{"formula": "rubidium potassium technetium oxide Rb2KTcO4", "sg": "I-4, tetragonal", "case": "(100) surface, 15.8 Å film", "xc": "SCAN+rVV10", "remark": "doubtful: it includes the strain energy of another functional's geometry", "specific surface energy [J/m^2]": 0.40}
{"formula": "scandium cobalt carbide ScCoC2", "sg": "P4/nmm, tetragonal", "case": "(100) surface, 5.0 Å film", "xc": "HSE06", "remark": "doubtful: it includes the strain energy of another functional's geometry", "specific surface energy [J/m^2]": 2.48}
{"formula": "AgBS2", "sg": "C2/c, monoclinic", "case": "(001) surface, 4.6 Å film", "xc": "PBEsol", "specific surface energy [J/m^2]": 0.37}
{"formula": "tungsten molybdenum carbide WMo3C4", "sg": "Pmn2_1, orthorhombic", "case": "(100) surface, 4.3 Å film", "xc": "HSE06", "remark": "doubtful: it includes the strain energy of another functional's geometry", "specific surface energy [J/m^2]": 3.92}